Formula & Space group & Case & Method & Remark & Result \\
\hline
MnMo3P4 & P-6m2 & - & DFT-PBEsol & - & N(E) within ~0.2 eV of E$_{F}$ 0.499 states/eV per atom; spin polarisation of the electronic states near the Fermi level 0.66 %; largest local spin magnetic moment μ$_{spin}$ 0.630 Bohr magnetons \\
W$_{2}$Co$_{2}$CuAl$_{3}$ & #47 & under an applied pressure of 8 GPa & DFT-PBEsol & - & N(E) within ~0.2 eV of E$_{F}$ 0.738 states/eV per atom \\
PtNiGe$_{2}$ & #26 & (001) plane strained biaxially by -0.8% & LAK & - & N(E) within ~0.2 eV of E$_{F}$ 0.261 states/eV per atom \\
HfTi4N5 & I4/m & -2.4% uniaxial strain along [100] & DFT-PBEsol & - & N(E) within ~0.2 eV of E$_{F}$ 0.413 states/eV per atom \\
Mo$_{2}$Co & #225 & under an applied pressure of 1.5 GPa & LDA (VWN) & - & N(E) within ~0.2 eV of E$_{F}$ 1.239 states/eV per atom; average Fermi velocity 3.472 10⁵ m/s \\
PdCoSi & #38 & - & r²SCAN+rVV10 & - & N(E) within ~0.2 eV of E$_{F}$ 0.403 states/eV per atom; spin polarisation of the electronic states near the Fermi level -48.48 %; largest local spin magnetic moment μ$_{spin}$ 1.389 Bohr magnetons \\
Li$_{3}$In$_{2}$ & #166 & - & DFT-PBEsol & - & N(E) within ~0.2 eV of E$_{F}$ 0.211 states/eV per atom \\
WMo7 & P2/m & +1.6% biaxial strain in the (100) plane, other dimensions held & DFT-PBE & - & N(E) within ~0.2 eV of E$_{F}$ 0.647 states/eV per atom; avg. in-plane stress (+ = tension) 8.897 GPa \\
LuSi$_{2}$ & #191 & (0001)-plane biaxial strain: +1.5%, cell clamped out of plane & DFT-PBE & - & N(E) within ~0.2 eV of E$_{F}$ 0.524 states/eV per atom; average Fermi velocity 7.075 10⁵ m/s; strain energy 5.153 meV atom⁻¹; avg. in-plane stress (+ = tension) 3.211 GPa \\
TaTi$_{3}$C$_{4}$ & #221 & - & DFT-PBE & - & N(E) within ~0.2 eV of E$_{F}$ 0.223 states/eV per atom; shear modulus (VRH average) 193.2 GPa; E$_{Hill}$ 468.5 GPa; C11 550.5 GPa; C12 131.9 GPa; C44 183.2 GPa \\
Ti$_{4}$CrC$_{5}$ & #166 & (0001) plane strained biaxially by -1.5% & LAK & - & N(E) within ~0.2 eV of E$_{F}$ 0.240 states/eV per atom; spin polarisation of the electronic states near the Fermi level 48.95 %; largest local spin magnetic moment μ$_{spin}$ 2.030 Bohr magnetons \\
LaYV2O6 & P4/mmm & - & DFT-PBE & not the ground state & N(E) within ~0.2 eV of E$_{F}$ 0.668 states/eV per atom \\
Co$_{3}$Ge$_{2}$ & #187 & uniaxial strain ε = -1.5% along [0001] & DFT-PBEsol & - & N(E) within ~0.2 eV of E$_{F}$ 0.908 states/eV per atom; spin polarisation of the electronic states near the Fermi level -28.51 %; largest local spin magnetic moment μ$_{spin}$ 0.811 Bohr magnetons; strain energy 3.045 meV atom⁻¹; applied uniaxial stress (σ > 0 for tension) -5.263 GPa \\
MnFe$_{2}$Ni$_{3}$ & #10 & (001) plane strained biaxially by -0.75% & DFT-PBEsol & - & N(E) within ~0.2 eV of E$_{F}$ 1.012 states/eV per atom; spin polarisation of the electronic states near the Fermi level 23.58 %; largest local spin magnetic moment μ$_{spin}$ 2.426 Bohr magnetons; strain energy 1.846 meV atom⁻¹; avg. in-plane stress (+ = tension) -3.242 GPa \\
Al$_{2}$Cu & #123 & - & LDA (VWN) & - & N(E) within ~0.2 eV of E$_{F}$ 0.308 states/eV per atom; average Fermi velocity 10.62 10⁵ m/s \\
FeIr2Ni & P4/mmm & - & revPBE & not the ground state & N(E) within ~0.2 eV of E$_{F}$ 1.217 states/eV per atom; average Fermi velocity 3.160 10⁵ m/s; spin polarisation of the electronic states near the Fermi level 21.05 %; largest local spin magnetic moment μ$_{spin}$ 2.646 Bohr magnetons \\